Computed values

According to PET-OMAD-S (machine-learned potential), ordered Ge0.25Si0.75 in Pmmn, no. 59 has a minimum optical phonon frequency ω_min at the Γ point (imaginary modes negative) of 90.05 cm-1.
At the HSE level, Na2ThAs2 in P-3m1, no. 164 shows a cell volume per atom of 26 Å³/atom.
According to r²SCAN+D3(BJ), BSeCl in Amm2, no. 38 (uniaxial [010] strain of +1%) has a cell volume per atom of 25 Å³/atom.
According to vdW-DF-cx, Lu6Al2O in Fm-3m, no. 225 (remark: doubtful: it includes the strain energy of another functional's geometry) has a formation enthalpy of -0.8 eV atom⁻¹.